According to DFT-PBEsol, beta-molybdenum digermanide in I4/mmm, tetragonal has a density of states N(E) averaged over approximately E_F ± 0.4 eV of 0.252 states/eV per atom.

According to hybrid DFT (HSE06), the strontium silver germanide Sr₂Ag₂Ge in C2/c, monoclinic has a calculated bandgap of 0.00 eV.

At the HISS level, neutral V_Au (8-fold site) in intermetallic MgAu₆ in P4/mmm, tetragonal (28-atom cell) shows a density of states N(E) averaged over approximately E_F ± 0.4 eV of 0.224 states/eV per atom.

At the TASK level, intermetallic Fe₄Pt₃Pd in P4/mmm, tetragonal shows a density of states N(E) averaged over approximately E_F ± 0.4 eV of 0.565 states/eV per atom, a near-E_F spin polarization of -58.89 % and a largest local magnetic moment (spin contribution) of 3.322 μB.

According to DFT-PBEsol, the (110) surface of MgSc2Zn in Fm-3m (9.7 Å film) has a work function of 3.86 eV.

At the PET-OMat-S (machine-learned potential) level, Sb substituting for Si in LiAlSi in F-43m (1 in 16) shows a substitution energy E_sub of 0.26 eV.

According to hybrid DFT (HSE06), a (100) slab of lanthanum silver oxide La₂Ag₂O₅ in C2/m, monoclinic (12.3 Å film) (remark: doubtful) has a work function of 4.84 eV.

According to r2SCAN+D4, neutral V_Au (site 5 of 5) in gold indium antimonide Au₅In₆Sb₄ in P1, triclinic (30-atom cell) has a density of states N(E) averaged over approximately E_F ± 0.4 eV of 0.373 states/eV per atom.